Computed values

ScSb (space group P6_3/mmc); PBEsol; Θ_D (elastic) 304.0 K
SrNi2Ga2 (space group Fddd); MACE-MPA-0 (machine-learned potential); Θ_D (elastic) 200.3 K
Na2HCl (space group P4/mmm); r2SCAN; Θ_D (elastic) 389.0 K
Mg3S2Te (space group Immm); PBEsol; Θ_D (elastic) 415.0 K